Calculated properties

DFT (r2SCAN) gives PdNi₂InSb (space group P3m1, No. 156) a lattice parameter a of 4.200 angstrom, a length of lattice vector c of 5.354 angstrom, a mass density of 9.346 g/cm³, a mean NN distance of 2.558 angstrom and a minimum interatomic distance of 2.433 angstrom.
DFT (r2SCAN) gives N_C in Mo₂BC (space group Cmcm, No. 63) (substituted fraction x = 1/8) a lattice parameter a of 3.103 angstrom, a lattice parameter b of 17.35 angstrom, a length of lattice vector c of 3.067 angstrom, a doped-site bond distance d_avg, averaged over the 6 nearest neighbours of 2.215 angstrom and a relative change in mean atomic volume of -0.086 %.